First-principles data

The (11-20) face of InAlO3 (space group R3c) (t_film = 10.3 Å) was studied in DFT (r2SCAN), where its E_vac − E_CBM equals 4.38 eV.